| Compound | Space group | Method | Formation energy from the elements [eV atom⁻¹] |
|---|---|---|---|
| WP | P63/mmc | PBEsol | 0.27 |